Task: estimate the r²SCAN on HSE06 geometries result for Nb on Zr's site next to Sc on Zr's site in monoclinic ZrO2 [P21/c] (charge +1, spin 1/2, about C1 symmetry, nucleus: Sc with 7 O at 2.12 to 2.31 Å, part of the defect, 2.2 Å from the atom with the most spin) (remark: not checked against measurements; a lower, rearranged state exists).
Answer: ⁴⁵Sc quadrupolar coupling constant C_Q 13.9 MHz

Q: What does DD-PBE0 on HSE06 geometries give for Sc on Hf's site in HfO2 [Pca21] (charge +1, spin 1, about C1 symmetry, nucleus: Sc with 7 O at 2.08 to 2.28 Å, part of the defect, 2.15 Å from the atom with the most spin) (remark: not checked against measurements; a lower, rearranged state exists; the electron may be partly the host's own; the sign means little, as η is near 1)?
A: The ⁴⁵Sc quadrupolar coupling constant C_Q is -14.5 MHz.